Calculated properties

Compound, Case, Method, Remark, Peak total electron-impact ionisation cross-section [Å²], Peak position of the electron-impact ionization cross section [eV]
gaseous As(vinyl)2, name: divinylarsenic, binary-encounter-Bethe (BEB) theory on Hartree-Fock orbitals with an ωB97M-V threshold, not checked against measurements, 13.5, 67
gaseous PbOF, name: fluorooxolead, binary-encounter-Bethe (BEB) theory on Hartree-Fock orbitals with an ωB97M-V threshold, "not checked against measurements; too low, as an outer core shell is left out", 5.64, 88
gaseous AuMe(PH3), name: methyl(phosphine)gold, binary-encounter-Bethe (BEB) theory on Hartree-Fock orbitals with an ωB97M-V threshold, not checked against measurements; Hartree-Fock's electronic state may differ from DFT's, 13.7, 71
gaseous Mg(NH2)(NEt2), name: amido(diethylamido)magnesium, binary-encounter-Bethe (BEB) theory on Hartree-Fock orbitals with an ωB97M-V threshold, not checked against measurements, 18.7, 72
gaseous MnCp2, name: bis(cyclopentadienyl)manganese, binary-encounter-Bethe (BEB) theory on Hartree-Fock orbitals with an ωB97M-V threshold, not checked against measurements; its ionization threshold is unsure; Hartree-Fock's electronic state may differ from DFT's; a ground state's spin is unsure, 25.4, 75
gaseous Al(NEt2), name: (diethylamido)aluminium, binary-encounter-Bethe (BEB) theory on Hartree-Fock orbitals with an ωB97M-V threshold, not checked against measurements, 16.3, 68
gaseous Sb(vinyl)2, name: divinylantimony, binary-encounter-Bethe (BEB) theory on Hartree-Fock orbitals with an ωB97M-V threshold, not checked against measurements, 14.4, 64
gaseous NbOCl2, name: dichlorooxoniobium, binary-encounter-Bethe (BEB) theory on Hartree-Fock orbitals with an ωB97M-V threshold, not checked against measurements; Hartree-Fock's electronic state may differ from DFT's, 11.0, 78